DFT results

ωB97M-V/SMD//B3LYP-D4 gives Si-O bond scission in SiF3-OTi(OH)3 (Ti silicate cluster model) by aqueous F⁻ (3 additional explicit water molecules, 1 M etchant, associative mechanism) (remark: this method missed its lab check; the metal has fewer neighbors than in many solids, so may react far more easily than its film; the metal may hold too few waters; forms with a further bridge, which can be much lower, were left out) a gas-phase electronic part of the Gibbs energy barrier at 25 °C of 110.8 kJ/mol, a continuum solvation part of the Gibbs energy barrier at 25 °C of -80.8 kJ/mol, a zero-point part of the Gibbs energy barrier at 25 °C of 4.8 kJ/mol, a thermal enthalpy part of the Gibbs energy barrier at 25 °C of -2.6 kJ/mol and an entropic (-TΔS) part of the Gibbs energy barrier at 25 °C of 9.6 kJ/mol.
HISS predicts that Hf on Si's site next to interstitial F in α-quartz SiO2 [P3221] (net spin 0 μB at charge +1 and 1 μB at charge 0, in a metastable form at charge +1) (remark: the same atoms are lower as another defect; this method missed its lab check) has a transition level above valence band (+1/0) of 0.82 eV and a transition level below conduction band (+1/0) of 8.16 eV.